{"formula": "antifluorite Li2S", "sg": "Fm-3m", "xc": "HSE06@PBE", "calculated E_g [eV]": 4.31}
{"formula": "cubic Co4HfV", "sg": "F-43m", "xc": "r2SCAN", "density of electronic states g(E) within roughly 0.4 eV on either side of the Fermi level [states/eV per atom]": 1.011, "spin polarization around the Fermi energy [%]": -22.94, "highest spin magnetic moment among all atomic sites [μ_B]": 1.658}